First-principles data

| crystal | method | remark | adatom hop rate per path along the easy diffusion direction at 25 °C [s⁻¹] | adatom hop rate per path along the easy diffusion direction at 100 °C [s⁻¹] | adatom hop rate per path along the easy diffusion direction at 250 °C [s⁻¹] | adatom hop rate per path along the easy diffusion direction at 400 °C [s⁻¹] |
|---|---|---|---|---|---|---|
| single Cu atom adsorbed on Ir(100) | transition-state theory on RPBE with r2SCAN+rVV10's prefactor | the same calculation in r2SCAN+rVV10 missed its lab check on barriers | 430 | 42000 | 7.9e+06 | 1.4e+08 |